Calculated properties

Cs2PoCl2Br4 [I4/mmm], Sb substituting for Po, 1 in 4
functional: DFT-HSE06
lattice constant a: 7.873 Å
lattice constant c: 11.17 Å
mean distance from the doped site to its 6 nearest neighbours: 2.629 Å
change in volume per atom: -0.827 %

UIrSi3 [I4mm], (100) surface, 6.2 Å film
functional: DFT (LDA)
density of states within about 0.2 eV of the Fermi level: 1.870 states/eV per atom
spin polarisation near the Fermi level: 67.14 %
largest spin moment on one atom: 1.907 μB

ZrTiSe4 [P2/m]
functional: rev-vdW-DF2
density of states within about 0.4 eV of the Fermi level: 0.280 states/eV per atom

SrPdP [P63/mmc], (11-20) surface, 10.2 Å film
functional: r2SCAN+SOC
remark: doubtful: it includes the strain energy of another functional's geometry
surface energy: 1.13 J/m2

Pd14AuBi [P4/mmm], neutral H interstitial, 32-atom cell
functional: AM05
density of states within about 0.4 eV of the Fermi level: 1.340 states/eV per atom

Ni2AuCuSn4 [P-3m1]
functional: MACE-MPA-0 (machine-learned potential)
shear modulus (Hill average): 34.70 GPa
Young's modulus (Hill average): 91.70 GPa
elastic constant C11: 124.2 GPa
elastic constant C12: 71.97 GPa
elastic constant C13: 54.00 GPa
elastic constant C33: 163.1 GPa

YZnPS, neutral Va_Zn defect in a sheet, 32-atom host supercell
functional: DFT (LDA)
calculated widest gap near the Fermi level: 0.821 eV
calculated gap between filled and empty levels: 0.000 eV

Rb4Ag2As2SeS7 [P1], small pair separation
functional: vdW-DF2
remark: doubtful: it includes the strain energy of another functional's geometry
interaction energy of the pair (negative for attraction): 0.003 eV

Ca2PdAl3 [P63/mmc], (10-10) surface, 14.5 Å thin film
functional: PET-OMAD-S (machine-learned potential)
surface energy: 0.86 J/m2

CoFeNiO4 [Imma]
functional: DFT-PBEsol
remark: doubtful
lattice constant a: 5.673 Å
lattice constant b: 5.717 Å
lattice constant c: 8.123 Å

Mn2CoO6, neutral Va_O defect (next to 1 Co and 2 Mn) in a sheet, 27-atom host supercell
functional: DFT-PBEsol
remark: not the ground state
density of states within about 0.4 eV of the Fermi level: 0.455 states/eV per atom
spin polarisation near the Fermi level: -22.92 %
net spin moment of the cell: 20.96 μB
largest spin moment on one atom: 2.565 μB

At2Br [C2], isolated sheet, 3L
functional: HSE06+D3(BJ)
ionization potential: 6.54 eV

Ti3CuAl2 [P2/m], (001) surface, 13.7 Å thin film
functional: vdW-DF3-opt2
work function: 4.44 eV

Pt4Cu3 [I4/mmm]
functional: TM
density of states within about 0.4 eV of the Fermi level: 0.944 states/eV per atom

IrPt6Pd [P4/mmm], neutral Ir vacancy, 32-atom cell, from the pure elements
functional: SCAN
remark: doubtful: it includes the strain energy of another functional's geometry
formation energy: 0.02 eV

OsTlO3 [R-3], (11-20) surface, 10.7 Å thin film
functional: DFT-r2SCAN
surface energy: 0.53 J/m2

ZrNbSn [I4/mmm], (100) surface, 8.0 Å thin film
functional: DFT-r2SCAN
density of states within about 0.2 eV of the Fermi level: 1.168 states/eV per atom

La5Cu4P4O4Cl2 [I4/mmm], neutral P_Cl defect, 38-atom host supercell
functional: DFT-PBEsol
remark: doubtful: a missing or small moment may come from starting with too little spin, or none
density of states within about 0.4 eV of the Fermi level: 0.369 states/eV per atom

magnesium metasilicate [Cm]
functional: DFT-PBEsol
mean distance from Si to its 4 nearest neighbours: 1.725 Å

In3Ga2AsSb4 [Imm2]
functional: MACE-MPA-0+D3(BJ) (machine-learned potential)
formation energy: -0.09 eV/atom

Cd2GeAs4 [Pnma], Mn substituting for Cd, 1 in 8
functional: r2SCANh
calculated widest gap near the Fermi level: 0.752 eV
calculated gap between filled and empty levels: 0.752 eV
net spin moment of the cell: 5 μB
largest spin moment on one atom: 4.403 μB

Y4Rh2Au [R-3m]
functional: optB88-vdW
density of states within about 0.2 eV of the Fermi level: 0.698 states/eV per atom

BaP3 [P21/c], K_Ba defect, sublattice concentration 1/8
functional: DFT-HSE06
calculated widest gap near the Fermi level: 1.751 eV
calculated gap between filled and empty levels: 0.000 eV

Nb3W3Al2 [R32]
functional: PET-OMAD-S (machine-learned potential)
bulk modulus: 191 GPa